CeP5 in P21/m by DFT-PBEsol => energy to lift an f electron into the empty bands, in the Hubbard-I limit 2.4 eV
Ba2NpS6 in I-4m2 by DFT-PBEsol => energy to lift an f electron into the empty bands, in the Hubbard-I limit 5.9 eV
monoclinic neodymium dititanate in P21 by DFT-PBEsol => energy to lift an f electron into the empty bands, in the Hubbard-I limit 6.6 eV
YbNi2Al3 in P6/mmm by DFT-PBEsol => energy to lift an f electron into the empty bands, in the Hubbard-I limit 5.7 eV
PrRh3B2 in P6/mmm by DFT-PBEsol => energy to lift an f electron into the empty bands, in the Hubbard-I limit 2.9 eV